{"compound": "CaCuO2", "space_group": "Cmcm", "method": "DFT-PBE", "electronic density of states near the Fermi level (within about 0.2 eV) [states/eV per atom]": 0.181}
{"compound": "Ta6AgAl", "space_group": "No. 200", "system": "(001)-plane biaxial strain: -0.75%", "method": "DFT-PBEsol", "electronic density of states near the Fermi level (within about 0.2 eV) [states/eV per atom]": 1.345}